Relaxed structures from a DFT study of Cd on Si's site at the 30° Shockley partial in Si (Fd-3m)

They can include metastable forms and reference structures, such as a clean host or a free molecule. Learned potentials proposed many of the starting structures, and made any amorphous part.

The defect in the dipole's cell (CdSi575, charge -1, net moment 1 μB), relaxed in r2SCAN:
576
Lattice="20.5541 -18.8822 0.9265 19.5229 18.8822 -0.7957 0 0 15.3992" pbc="T T T"
Si 11.993 9.023 -0.308
Si 27.566 9.822 -0.273
Si 25.379 6.676 -0.178
Si 25.359 9.023 -0.188
Si 14.233 9.806 -0.197
Si 14.259 12.174 -0.175
Si 16.55 3.53 -0.081
Si 23.223 3.531 -0.068
Si 16.499 5.886 -0.147
Si 23.17 5.884 -0.124
Si 18.724 6.667 -0.121
Si 18.706 9.023 -0.137
Si 20.929 9.808 -0.135
Si 20.938 12.164 -0.107
Si 16.5 12.952 -0.115
Si 23.157 12.952 -0.135
Si 23.194 15.308 -0.07
Si 21.016 2.74 -0.042
Si 16.56 15.312 -0.044
Si 18.801 16.106 -0.02
Si 12.379 -0.413 0.141
Si 18.915 -0.399 0.085
Si 14.55 0.386 0.07
Si 21.119 0.386 0.067
Si 12.423 -2.781 0.265
Si 25.757 -2.749 0.276
Si 28.089 -6.671 0.422
Si 10.288 -6.037 0.431
Si 10.284 -3.729 0.433
Si 8.048 -6.729 0.55
Si 30.358 -3.544 0.531
Si 30.343 -5.903 0.562
Si 5.878 -2.772 0.667
Si 32.606 -2.74 0.842
Si 5.953 -0.392 0.844
Si 3.789 0.411 0.934
Si 39.547 -0.407 1.056
Si 37.354 0.394 1.102
Si 4.063 2.765 1.159
Si 6.331 3.529 1.243
Si 32.794 -0.386 1.256
Si 6.375 5.893 1.322
Si 33.102 3.598 1.415
Si 33.125 5.938 1.466
Si 8.625 6.643 1.525
Si 30.892 2.856 1.622
Si 28.697 6.704 1.589
Si 28.687 9.045 1.619
Si 10.884 9.809 1.606
Si 9.186 -0.625 1.714
Si 10.949 2.692 1.683
Si 13.136 5.876 1.687
Si 26.492 5.908 1.742
Si 15.357 9.026 1.741
Si 24.251 9.804 1.746
Si 13.173 3.513 1.765
Si 26.535 3.56 1.786
Si 19.84 5.88 1.813
Si 15.367 6.665 1.763
Si 22.057 6.666 1.801
Si 22.036 9.019 1.787
Si 17.589 9.809 1.785
Si 17.607 12.168 1.812
Si 24.252 12.152 1.771
Si 19.836 12.954 1.827
Si 17.677 2.742 1.867
Si 24.34 2.746 1.861
Si 19.894 3.526 1.872
Si 19.889 15.311 1.897
Si 22.113 16.11 1.878
Si 15.596 -0.403 2.044
Si 22.231 -0.402 2.009
Si 28.787 -0.388 1.973
Si 11.245 0.366 2.037
Si 17.8 0.389 2.008
Si 24.418 0.389 1.986
Si 17.958 -16.119 2.082
Si 20.184 -15.321 2.07
Si 20.236 -12.964 2.145
Si 20.177 -3.539 2.121
Si 15.726 -2.757 2.13
Si 22.393 -2.755 2.131
Si 15.814 -12.164 2.194
Si 22.466 -12.179 2.166
Si 15.818 -9.815 2.224
Si 22.485 -9.82 2.199
Si 18.034 -9.03 2.19
Si 18.014 -6.677 2.181
Si 24.708 -6.68 2.232
Si 13.57 -5.909 2.24
Si 20.23 -5.893 2.175
Si 13.528 -3.556 2.191
Si 26.9 -3.531 2.243
Si 30.861 0.598 2.248
Si 11.385 -9.07 2.339
Si 24.717 -9.041 2.25
Si 26.94 -5.894 2.317
Si 9.171 -2.885 2.325
Si 29.126 -2.715 2.332
Si 29.201 -9.858 2.415
Si 11.374 -6.731 2.366
Si 31.465 -6.704 2.505
Si 6.942 -5.955 2.493
Si 6.961 -3.617 2.541
Si 33.705 -5.916 2.672
Si 33.753 -3.549 2.745
Si 7.258 0.365 2.693
Si 36.018 -2.778 2.818
Si 2.719 -0.404 2.851
Si 0.528 0.4 2.898
Si 36.282 -0.419 3.021
Si 34.112 0.377 3.098
Si 7.477 2.705 3.15
Si 34.192 2.758 3.289
Si 32.022 6.711 3.411
Si 9.747 3.43 3.539
Si 29.784 3.709 3.516
Si 9.753 5.821 3.484
Si 29.781 6.019 3.528
Si 11.991 6.635 3.591
Si 11.999 9.011 3.554
Si 27.579 9.811 3.571
Si 14.317 2.732 3.732
Si 27.643 2.765 3.705
Si 16.493 5.881 3.704
Si 23.176 5.886 3.725
Si 18.718 6.665 3.729
Si 25.384 6.688 3.671
Si 18.705 9.023 3.712
Si 25.362 9.035 3.663
Si 14.234 9.807 3.658
Si 20.928 9.809 3.714
Si 14.258 12.176 3.682
Si 20.945 12.167 3.74
Si 16.499 12.952 3.743
Si 23.165 12.958 3.71
Si 21.019 2.743 3.808
Si 16.541 3.523 3.771
Si 23.227 3.532 3.781
Si 16.553 15.311 3.817
Si 23.215 15.314 3.774
Si 18.792 16.106 3.836
Si 18.937 -0.398 3.934
Si 25.513 -0.399 3.936
Si 21.133 0.389 3.923
Si 27.69 0.393 3.871
Si 21.274 -16.114 3.987
Si 16.877 -15.319 4.031
Si 23.516 -15.32 4.017
Si 19.055 -2.752 4.035
Si 12.225 -0.431 4.047
Si 14.438 0.382 3.951
Si 16.913 -12.962 4.101
Si 23.574 -12.961 4.094
Si 19.133 -12.174 4.079
Si 19.143 -9.817 4.112
Si 21.367 -9.034 4.12
Si 21.35 -6.677 4.109
Si 16.901 -5.895 4.107
Si 23.576 -5.898 4.142
Si 16.848 -3.543 4.056
Si 23.524 -3.541 4.081
Si 12.416 -2.777 4.122
Si 25.744 -2.746 4.129
Si 25.817 -12.187 4.164
Si 12.505 -9.839 4.236
Si 25.844 -9.819 4.189
Si 14.71 -9.033 4.159
Si 14.692 -6.684 4.153
Si 28.085 -9.041 4.311
Si 28.093 -6.661 4.268
Si 10.245 -5.916 4.287
Si 10.226 -3.556 4.297
Si 30.341 -3.455 4.317
Si 8.045 -6.725 4.399
Si 30.335 -5.847 4.37
Si 5.919 -2.79 4.508
Si 6.135 -0.429 4.631
Si 32.631 -2.739 4.662
Si 3.929 0.393 4.736
Si 30.927 0.606 4.707
Si 39.499 -0.407 4.942
Si 32.986 -0.404 5.004
Si 37.308 0.395 4.998
Si 4.083 2.757 4.998
Si 6.346 3.521 5.076
Si 33.13 3.609 5.237
Si 6.385 5.889 5.163
Si 30.928 2.865 5.346
Si 33.136 5.947 5.311
Si 8.631 6.646 5.37
Si 10.876 9.841 5.443
Si 10.921 2.678 5.548
Si 13.13 5.857 5.543
Si 28.689 6.73 5.487
Si 28.683 9.064 5.492
Si 13.159 3.492 5.622
Si 26.538 3.551 5.629
Si 26.493 5.905 5.587
Si 15.362 6.656 5.614
Si 22.056 6.667 5.648
Si 15.358 9.019 5.591
Si 22.034 9.02 5.635
Si 17.59 9.803 5.635
Si 24.245 9.814 5.592
Si 24.245 12.158 5.624
Si 28.986 -0.354 5.708
Si 17.68 2.744 5.714
Si 24.34 2.747 5.713
Si 19.894 3.529 5.72
Si 19.84 5.884 5.661
Si 17.614 12.163 5.66
Si 19.843 12.953 5.674
Si 19.899 15.31 5.74
Si 22.126 16.11 5.719
Si 17.815 0.391 5.837
Si 17.954 -16.117 5.941
Si 20.181 -15.317 5.927
Si 15.623 -0.404 5.853
Si 22.241 -0.4 5.869
Si 24.437 0.392 5.855
Si 20.235 -12.96 5.998
Si 15.823 -12.157 6.04
Si 22.465 -12.172 6.019
Si 22.488 -9.812 6.049
Si 18.038 -9.026 6.042
Si 18.015 -6.673 6.035
Si 20.232 -5.89 6.028
Si 13.534 -3.558 6.041
Si 20.177 -3.536 5.974
Si 15.732 -2.757 5.974
Si 22.392 -2.753 5.987
Si 11.089 0.346 5.988
Si 15.822 -9.808 6.074
Si 24.722 -9.03 6.102
Si 24.718 -6.666 6.082
Si 13.575 -5.91 6.083
Si 26.921 -3.505 6.088
Si 11.386 -9.069 6.165
Si 11.379 -6.732 6.167
Si 26.953 -5.875 6.164
Si 29.159 -2.686 6.168
Si 29.203 -9.853 6.262
Si 31.445 -6.655 6.338
Si 6.936 -5.958 6.348
Si 9.144 -2.874 6.303
Si 6.944 -3.621 6.42
Si 33.695 -5.902 6.524
Si 33.734 -3.533 6.604
Si 2.785 -0.403 6.646
Si 7.091 0.394 6.648
Si 35.998 -2.768 6.673
Si 0.596 0.401 6.705
Si 36.176 -0.403 6.909
Si 9.141 -0.622 6.96
Si 33.976 0.419 7.001
Si 7.447 2.724 7.021
Si 34.162 2.783 7.147
Si 29.842 3.569 7.339
Si 9.745 5.829 7.337
Si 32.029 6.718 7.259
Si 9.731 3.441 7.395
Si 29.823 5.923 7.364
Si 11.986 6.643 7.434
Si 11.995 9.021 7.389
Si 27.565 9.828 7.425
Si 27.657 2.775 7.546
Si 25.37 6.697 7.505
Si 25.354 9.039 7.503
Si 14.234 9.807 7.502
Si 14.261 12.174 7.523
Si 27.853 0.426 7.636
Si 14.331 2.731 7.58
Si 16.549 3.53 7.62
Si 23.223 3.532 7.63
Si 16.499 5.886 7.554
Si 23.168 5.886 7.574
Si 18.723 6.668 7.581
Si 18.706 9.024 7.565
Si 20.929 9.809 7.566
Si 20.939 12.166 7.594
Si 16.503 12.951 7.584
Si 23.158 12.954 7.566
Si 23.194 15.309 7.632
Si 21.015 2.742 7.656
Si 16.563 15.311 7.655
Si 18.805 16.107 7.678
Si 21.29 -16.113 7.831
Si 12.376 -0.413 7.843
Si 18.912 -0.398 7.788
Si 25.639 -0.385 7.75
Si 14.547 0.385 7.774
Si 21.115 0.388 7.773
Si 16.864 -15.317 7.885
Si 23.53 -15.321 7.857
Si 23.582 -12.961 7.938
Si 19.132 -12.172 7.931
Si 16.845 -3.537 7.909
Si 23.54 -3.527 7.929
Si 19.054 -2.75 7.889
Si 16.91 -12.959 7.953
Si 25.824 -12.189 8.008
Si 19.148 -9.814 7.962
Si 25.847 -9.819 8.037
Si 14.708 -9.032 8.009
Si 21.372 -9.028 7.971
Si 14.684 -6.683 8.006
Si 21.36 -6.67 7.958
Si 16.895 -5.891 7.959
Si 23.587 -5.886 7.992
Si 12.423 -2.78 7.966
Si 25.766 -2.736 7.977
Si 12.494 -9.818 8.086
Si 28.093 -6.653 8.12
Si 10.288 -6.035 8.13
Si 10.284 -3.727 8.133
Si 28.086 -9.036 8.159
Si 8.047 -6.724 8.249
Si 30.328 -5.828 8.226
Si 30.327 -3.43 8.188
Si 5.878 -2.773 8.367
Si 32.608 -2.719 8.529
Si 5.952 -0.392 8.545
Si 3.788 0.411 8.635
Si 39.57 -0.407 8.749
Si 37.386 0.398 8.792
Si 32.864 -0.374 8.929
Si 4.063 2.765 8.859
Si 6.331 3.531 8.942
Si 6.376 5.896 9.021
Si 33.121 3.614 9.113
Si 33.138 5.951 9.165
Si 8.625 6.649 9.223
Si 30.905 2.906 9.296
Si 28.698 6.725 9.294
Si 28.687 9.06 9.321
Si 10.88 9.833 9.285
Si 9.184 -0.626 9.415
Si 10.949 2.692 9.383
Si 26.528 3.6 9.449
Si 13.136 5.876 9.386
Si 26.489 5.937 9.412
Si 15.357 9.028 9.441
Si 24.252 9.803 9.447
Si 13.173 3.513 9.466
Si 19.841 5.881 9.513
Si 15.366 6.667 9.463
Si 22.058 6.666 9.501
Si 22.036 9.019 9.487
Si 17.589 9.81 9.486
Si 17.606 12.17 9.514
Si 24.253 12.151 9.472
Si 19.836 12.955 9.528
Si 28.847 -0.34 9.632
Si 17.679 2.743 9.567
Si 24.35 2.749 9.553
Si 19.896 3.526 9.572
Si 19.887 15.312 9.598
Si 22.112 16.11 9.58
Si 15.597 -0.403 9.746
Si 22.278 -0.393 9.686
Si 11.243 0.366 9.739
Si 17.801 0.39 9.71
Si 24.487 0.393 9.666
Si 17.966 -16.115 9.782
Si 20.19 -15.317 9.77
Si 20.241 -12.959 9.845
Si 20.191 -3.53 9.823
Si 15.727 -2.756 9.831
Si 22.411 -2.745 9.838
Si 30.933 0.642 9.832
Si 15.824 -12.153 9.894
Si 22.47 -12.174 9.866
Si 15.825 -9.805 9.923
Si 22.491 -9.813 9.899
Si 18.041 -9.022 9.89
Si 18.021 -6.67 9.88
Si 24.719 -6.667 9.934
Si 13.572 -5.906 9.94
Si 20.239 -5.885 9.875
Si 13.529 -3.554 9.892
Si 26.92 -3.506 9.946
Si 11.388 -9.063 10.04
Si 24.723 -9.031 9.951
Si 26.951 -5.874 10.019
Si 9.17 -2.886 10.025
Si 29.202 -9.85 10.112
Si 11.376 -6.726 10.066
Si 29.138 -2.67 10.055
Si 31.455 -6.67 10.176
Si 6.942 -5.957 10.195
Si 6.961 -3.618 10.243
Si 33.702 -5.907 10.363
Si 33.748 -3.543 10.44
Si 7.255 0.365 10.394
Si 36.017 -2.775 10.511
Si 2.717 -0.404 10.554
Si 0.527 0.4 10.603
Si 36.324 -0.421 10.704
Si 34.167 0.377 10.783
Si 7.476 2.706 10.85
Si 34.196 2.757 10.991
Si 32.031 6.72 11.111
Si 9.746 3.432 11.238
Si 29.796 3.723 11.208
Si 9.752 5.824 11.182
Si 29.792 6.028 11.227
Si 11.993 9.025 11.241
Si 11.988 6.645 11.284
Si 27.581 9.808 11.278
Si 14.317 2.733 11.432
Si 27.625 2.856 11.362
Si 16.494 5.882 11.404
Si 23.18 5.884 11.422
Si 18.72 6.665 11.43
Si 25.39 6.679 11.368
Si 18.705 9.023 11.412
Si 25.365 9.027 11.361
Si 14.231 9.813 11.355
Si 20.929 9.809 11.415
Si 14.251 12.182 11.379
Si 20.944 12.166 11.441
Si 16.494 12.955 11.441
Si 23.166 12.954 11.413
Si 27.715 0.545 11.467
Si 21.026 2.743 11.504
Si 16.543 3.524 11.471
Si 23.234 3.531 11.477
Si 16.547 15.315 11.516
Si 23.215 15.311 11.476
Si 18.787 16.107 11.536
Si 18.957 -0.395 11.625
Si 25.584 -0.364 11.631
Si 21.16 0.389 11.606
Si 21.274 -16.114 11.688
Si 16.878 -15.315 11.729
Si 23.516 -15.32 11.717
Si 19.061 -2.749 11.734
Si 12.225 -0.431 11.748
Si 14.438 0.383 11.652
Si 16.918 -12.958 11.8
Si 23.575 -12.961 11.794
Si 19.137 -12.169 11.779
Si 19.149 -9.811 11.812
Si 21.373 -9.026 11.82
Si 21.362 -6.667 11.809
Si 16.905 -5.891 11.806
Si 23.589 -5.882 11.844
Si 16.853 -3.539 11.755
Si 23.561 -3.519 11.786
Si 12.416 -2.777 11.823
Si 25.793 -2.719 11.848
Si 25.818 -12.185 11.863
Si 12.511 -9.832 11.935
Si 25.846 -9.817 11.889
Si 14.715 -9.027 11.858
Si 14.695 -6.679 11.853
Si 28.086 -9.032 12.009
Si 28.101 -6.65 11.971
Si 10.245 -5.917 11.988
Si 10.225 -3.556 11.997
Si 30.345 -3.452 12.05
Si 8.046 -6.727 12.102
Si 30.345 -5.838 12.058
Si 5.918 -2.792 12.21
Si 31.027 0.613 12.211
Si 6.132 -0.43 12.333
Si 32.636 -2.736 12.36
Si 3.925 0.393 12.44
Si 39.491 -0.406 12.648
Si 33.029 -0.406 12.666
Si 37.297 0.394 12.706
Si 4.082 2.757 12.698
Si 6.345 3.52 12.775
Si 33.118 3.607 12.934
Si 6.384 5.888 12.862
Si 30.929 2.819 13.02
Si 33.138 5.944 13.011
Si 8.63 6.646 13.068
Si 10.877 9.839 13.139
Si 10.921 2.679 13.247
Si 13.127 5.865 13.239
Si 28.696 6.713 13.194
Si 28.687 9.051 13.197
Si 13.158 3.498 13.319
Si 26.538 3.549 13.338
Si 26.495 5.9 13.293
Si 15.36 6.659 13.312
Si 22.06 6.665 13.347
Si 15.355 9.022 13.289
Si 22.035 9.017 13.335
Si 17.588 9.805 13.334
Si 24.25 9.801 13.296
Si 24.248 12.148 13.326
Si 17.684 2.744 13.412
Si 24.342 2.748 13.413
Si 19.899 3.527 13.418
Si 19.843 5.881 13.36
Si 17.61 12.164 13.359
Si 19.84 12.953 13.374
Si 19.894 15.311 13.439
Si 22.122 16.109 13.419
Si 15.631 -0.403 13.549
Cd 29.053 -0.349 13.466
Si 17.826 0.391 13.529
Si 24.453 0.395 13.544
Si 17.948 -16.118 13.64
Si 20.177 -15.32 13.627
Si 22.256 -0.397 13.559
Si 20.232 -12.962 13.698
Si 15.824 -12.156 13.739
Si 22.462 -12.175 13.718
Si 22.486 -9.816 13.749
Si 18.039 -9.025 13.741
Si 18.017 -6.672 13.733
Si 20.234 -5.889 13.726
Si 13.535 -3.559 13.74
Si 20.183 -3.534 13.671
Si 15.732 -2.757 13.672
Si 22.4 -2.75 13.683
Si 11.09 0.347 13.687
Si 15.824 -9.808 13.773
Si 24.718 -9.037 13.801
Si 24.718 -6.675 13.782
Si 13.576 -5.911 13.782
Si 26.967 -3.509 13.812
Si 11.387 -9.072 13.866
Si 11.379 -6.735 13.867
Si 26.949 -5.877 13.867
Si 29.202 -9.853 13.96
Si 31.445 -6.662 14.034
Si 6.936 -5.96 14.049
Si 9.144 -2.875 14.003
Si 29.236 -2.816 13.983
Si 6.944 -3.623 14.121
Si 33.691 -5.902 14.227
Si 33.732 -3.534 14.304
Si 7.092 0.394 14.347
Si 35.991 -2.767 14.376
Si 2.777 -0.404 14.35
Si 0.584 0.398 14.412
Si 36.138 -0.4 14.616
Si 9.142 -0.623 14.658
Si 33.924 0.416 14.711
Si 7.447 2.724 14.72
Si 34.146 2.778 14.845
Si 29.831 3.493 15.039
Si 9.745 5.829 15.036
Si 32.018 6.701 14.958
Si 9.732 3.441 15.094
Si 29.822 5.867 15.066
Si 11.985 6.645 15.134
Si 14.331 2.733 15.278
Si 27.628 2.743 15.269
Si 27.711 0.404 15.44
Si 21.286 -16.116 15.531
Si 25.551 -0.398 15.498
Si 16.851 -15.323 15.584
Si 23.526 -15.324 15.557
Si 23.578 -12.965 15.637
Si 19.126 -12.177 15.631
Si 16.843 -3.54 15.606
Si 23.535 -3.54 15.627
Si 19.051 -2.752 15.584
Si 16.904 -12.965 15.652
Si 25.821 -12.196 15.707
Si 19.143 -9.82 15.662
Si 25.843 -9.828 15.736
Si 14.703 -9.04 15.708
Si 21.367 -9.035 15.67
Si 14.681 -6.689 15.705
Si 21.354 -6.678 15.658
Si 16.892 -5.895 15.657
Si 23.579 -5.897 15.689
Si 12.488 -9.832 15.786
Si 28.081 -9.048 15.86
